Calculations on a (001)-oriented MgCr$_{2}$O$_{4}$ surface (Cmcm) (terminated by O over Cr, from the bulk band edges) with r2SCAN+U yield an electron affinity (EA) of 2.96 eV.
Calculations on a (010)-oriented Na$_{2}$TiCl$_{4}$ surface (Pbam) (terminated by Cl over Na, from the bulk band edges) with HSE06 yield an electron affinity (EA) of 1.56 eV.
With HSE06, we obtain for a (100)-oriented Mg$_{6}$SiO$_{8}$ surface (Fm$\bar{3}$m) (terminated by Mg$_{2}$SiO$_{4}$ over O, from the bulk band edges) an electron affinity (EA) of 0.14 eV.
Calculations on a (010)-oriented C$_{7}$H$_{5}$LaO$_{7}$S surface (P$\bar{1}$) (terminated by O over 2 H, from the bulk band edges) with HSE06 yield an electron affinity (EA) of 2.93 eV.
Calculations on a (110)-oriented ordered Mg$_{0.5}$Zn$_{0.5}$O surface (Pmc2$_{1}$) (terminated by MgZnO$_{2}$ over MgZnO$_{2}$, from the bulk band edges) with r2SCAN yield an electron affinity (EA) of 3.34 eV.
With HSE06, we obtain for the (110) surface of NaSbF6 (Fm-3m) (ending in 2 F over NaSbF2, from the bulk band edges) an electron affinity (EA) of 4.02 eV.
With r2SCAN, we obtain for a (103)-oriented anti-K2NiF4-type Ca$_{4}$As$_{2}$O surface (terminated by a half layer of Ca over As, from the bulk band edges) an electron affinity (EA) of 0.66 eV.
Calculations on a (11$\bar{2}$0)-oriented MgCdSeS surface (R3m) (terminated by MgCdSeS over MgCdSeS, from the bulk band edges) with r2SCAN+rVV10 yield an electron affinity (EA) of 4.06 eV.
With r2SCAN, we obtain for a (010)-oriented BiCuPdS$_{3}$ surface (P2$_{1}$2$_{1}$2$_{1}$) (terminated by BiCuPdS$_{3}$ over BiCuPdS$_{3}$, pattern: 2 of 2 that end so, from the bulk band edges) an electron affinity (EA) of 4.69 eV.
With HSE06, we obtain for a (10$\bar{1}$0)-oriented BaMg$_{2}$Bi$_{2}$ surface (P$\bar{3}$m1) (terminated by a half layer of Ba over MgBi, from the bulk band edges) an electron affinity (EA) of 1.90 eV.
Calculations on a (001)-oriented brownmillerite-type Ca$_{2}$FeGaO$_{5}$ surface (terminated by 2 O over O, from the bulk band edges) with HSE06 yield an electron affinity (EA) of 3.03 eV.
Calculations on the (100) surface of RbVO3 (Pbcm) (ending in Rb over O, from the bulk band edges) with HSE06 yield an electron affinity (EA) of 1.49 eV.